{"formula": "vacuum-separated HfO2 (110) slab containing 6 cation planes and constructed from the tetragonal structure (space group P42/nmc)", "case": "orientation given for a 3.6 × 3.6 × 5.2 Å bulk cell, each surface carrying 1 adsorbed HCl per 26 Å²", "xc": "r2SCAN+rVV10", "remark": "not checked against measurements; the film left that phase as it relaxed, and what it became depends on the search", "excess stress per face along the cell's 5.04 Å edge (positive if tensile) [N/m]": -6.33, "excess stress per face perpendicular to the cell's 5.04 Å edge (positive if tensile) [N/m]": 1.02, "magnitude of the shear excess stress per face along the cell's 5.04 Å edge [N/m]": 1.98}
{"formula": "gas-phase reaction [LiF]2 → 2 LiF", "xc": "CCSD(T)//PBE0-D3(BJ)", "dissociation enthalpy at 298 K [kJ/mol]": 253.5}
{"formula": "low-density a-InGaZnO4 model with ρ = 4.75 g·cm⁻³", "case": "11 O atoms (those within 4 Å of the defect) at an O vacancy (charge +2; the missing O was bonded to 1 In, 1 Ga and 1 Zn; nearest metals In at 2.4 Å, Zn at 2.5 Å, Ga at 3.0 Å, Ga at 3.4 Å and Zn at 3.8 Å)", "xc": "r2SCAN meta-GGA", "remark": "not checked against measurements; a learned potential made the glass; includes a lasting rearrangement of the glass; without the cell's charged background, about 0.2 eV higher per unit of positive charge", "mean initial-state O 1s binding-energy shift (relative to the same atoms without the defect) [eV]": 0.05}
{"formula": "an isolated pair of neutral Be and Rb atoms", "case": "lowest electronic state found, relative to the separate atoms", "xc": "scalar-relativistic ωB97M-V", "remark": "not checked against measurements", "interaction energy (1.4 Å apart) [eV]": 11.08, "interaction energy (1.5 Å apart) [eV]": 8.395, "interaction energy (1.6 Å apart) [eV]": 6.561, "interaction energy (1.8 Å apart) [eV]": 4.246, "interaction energy (2 Å apart) [eV]": 2.785, "interaction energy (2.2 Å apart) [eV]": 1.782}